Calculated properties

| Crystal | Symmetry | Case | Functional | Remark | Result | lab value |
|---|---|---|---|---|---|---|
| FeSbAs (100) surface | Pmn2$_{1}$ | 4.6 Å thick film | DFT-PBE | doubtful | computed band gap 0.0 eV | - |
| Nb | Im-3m | (111) surface, 12.3 Å film | DFT-r2SCAN | doubtful: it includes the strain energy of another functional's geometry | surface energy 2.5 J/m² | Nb (Im-3m): mean surface energy = 2.1 J/m² (high temperature, printed temperature unit doubtful) |
| ordered Zr$_{0.5}$Ti$_{0.5}$O$_{2}$ (100) surface | Pmma | 5.8 Å thick film | r2SCAN+rVV10 | - | ionization energy 6.7 eV | - |
| beta-Y$_{2}$Si$_{2}$O$_{7}$ (110) surface | - | 10.8 Å thick film | DFT-PBE | - | mean distance to the nearest neighbour 1.749 Å; distance between the film's outermost nuclei 9.704 Å; shortest distance between two atoms 1.629 Å | - |
| zinc blende ZnSe | F-43m | lithium atom occupying a zinc lattice site, on 1 of 16 sublattice sites | DFT-PBE | - | lattice constant a 5.735 Å; mean distance from the doped site to its 4 nearest neighbours 2.499 Å; change in volume per atom -0.246 % | - |
| θ-Al$_{2}$Cu (101) surface | - | 5.6 Å thick film | vdW-DF-cx | - | density of states within about 0.2 eV of the Fermi level 0.319 states/eV per atom | - |
| 2H-SnS2 | P-3m1 | sheet, 5 layers | HSE06@PBE | - | computed smallest direct gap 2.453 eV | bulk SnS2 (CdI2 type, P-3m1): smallest direct gap = 2.88 eV (single crystal, forbidden direct transitions, optical absorption) |
| PbI$_{2}$ (001) surface | P4$_{2}$/mnm | 4.7 Å thick film | DFT-PBE | doubtful: it includes the strain energy of another functional's geometry | surface energy 0.1 J/m² | - |